Computed values

- amorphous Al2O3/amorphous InGa3Zn2O8 heterostructure, model's 2 O atoms bonded to three Ga and one Zn in the amorphous InGa3Zn2O8 in a stack: PBEsol on HSE06 geometries (remark: atoms' shifts narrowly missed their lab check; one small model of the interface) avg. initial-state O 1s CLS vs. mean BE in the a-InGa3Zn2O8 interior 0.50 eV, lowest value of the initial-state O 1s core-level shift (CLS) with the mean line inside the a-InGa3Zn2O8 layer taken as zero 0.11 eV, max initial-state ΔEB(O 1s) relative to the average EB inside the amorphous InGa3Zn2O8 0.88 eV